Simulation summary

1. InGaZnO₄ in a low-density amorphous state at 5.24 g/cm³, O atom (bonded to 1 In, 1 Ga and 1 Zn; to 1 In, 1 Ga and 2 Zn without the defect; 1.85 Å from the defect) at an O vacancy (charge +2; the missing O was bonded to 1 In and 3 Zn; nearest metals In at 2.2 Å, Zn at 2.3 Å, Zn at 2.4 Å, Zn at 2.5 Å and Ga at 3.6 Å): LAK on r2SCAN geometries (remark: such values missed their lab check; a learned potential made the glass; includes a lasting rearrangement of the glass) ¹⁷O NMR quadrupolar coupling parameter C_Q 5.24 MHz